Computed values

We ran r2SCAN meta-GGA on tetragonal AlTaO$_4$ (space group I$\bar{4}$m2) and found that its formation energy from the elements is -3.13 eV per atom.